First-principles data

| Crystal | Space group | Case | Method | Remark | Result |
|---|---|---|---|---|---|
| monoclinic Sc2InAlN4 | P2/m | - | DFT-PBEsol | - | Debye temperature from elastic wave velocities 729.1 K |
| orthorhombic Be3HgS4 | Cmmm | - | PET-OMat-S (machine-learned potential) | - | lowest optical-branch frequency at the BZ center (negative for an imaginary mode) -324.6 cm⁻¹ |
| Li2Ag2TiS4 | C222 | - | HSE12s+SOC | without LO-TO splitting | top zone-centre optical mode 443 cm⁻¹ |
| CdNiC2O6 | R-3 | +2% biaxial strain in the (0001) plane | DFT-HSE06 | - | theoretical band gap 5.03 eV |
| monoclinic MoVS4 | P2/m | - | BEEF-vdW | doubtful: it relaxed to a cell whose proportions differ from the given one's by over 8% | cell volume per atom 19.1 Å3/atom |
| rhombohedral BaLa2SnO6 | R3 | - | DFT-PBEsol | - | elastic stiffness c33 98.63 GPa; elastic stiffness c44 34.01 GPa; Poisson's ratio (Voigt–Reuss–Hill average) 0.347; longitudinal sound velocity vl (polycrystalline) 4.825 km/s; transverse wave speed cT in a polycrystalline solid 2.336 km/s; Debye temperature from elastic wave velocities 306.2 K |
| dolomite-type SrMgC2O6 | - | +1% biaxial strain parallel to (0001) | DFT-r2SCAN | - | out-of-plane strain normal to (0001) -1.174 % |
| Nb4Pt | I4/m | - | DFT-PBEsol | - | theoretical band gap 0.00 eV |
| cubic LiScPtSn | F-43m | biaxially strained by +3% in the (001) plane, cell otherwise fixed | DFT-HSE06 | - | theoretical band gap 0.90 eV |
| orthorhombic Au2AgCu | Immm | - | SevenNet-0 (machine-learned potential) | - | modulus of rigidity (Hill average) 11.10 GPa; Young's modulus E in the Hill approximation 32.32 GPa; Poisson's ratio (Voigt–Reuss–Hill average) 0.455; longitudinal sound velocity vl (polycrystalline) 3.096 km/s; transverse wave speed cT in a polycrystalline solid 0.886 km/s; Debye temperature from elastic wave velocities 117.9 K |
| rhombohedral Al5P3As2 | R3m | +2.4% biaxial strain parallel to (0001) | r2SCAN-L | - | elastic strain energy 13.61 meV per atom; direction-averaged in-plane stress σip (positive for tension) 4.164 GPa |
| trigonal Mg2Hg2SSe3 | P3m1 | - | DFT-HSE06 | - | electron effective mass 0.11 m₀ |